crystal & system & method & result \\
\hline
w-AlN & Sc_Al-Ge_Al & r²SCAN & relative energy of the most stable configuration found at 4.37 Å separation (q = +1, closest pair set to zero) 0.00 eV \\
wurtzite GaN & V_N-In_Ga & r²SCAN & relative energy of the most stable configuration found at 3.23 Å separation (q = +3, closest pair set to zero) 0.01 eV; relative energy of the most stable configuration found at 3.73 Å separation (q = +3, closest pair set to zero) 0.04 eV; relative energy of the most stable configuration found at 3.74 Å separation (q = +3, closest pair set to zero) 0.06 eV; relative energy of the most stable configuration found at 4.54 Å separation (q = +3, closest pair set to zero) 0.14 eV \\